Computed values

Calculations on Ru2NiAl3 in No. 164 with DFT (LDA) yield an electronic density of states near the Fermi level (within about 0.2 eV) of 0.235 states/eV per atom.
With DFT-r2SCAN, we obtain for TiVAl2 in No. 123 a cell volume per atom of 15.0 A^3/atom.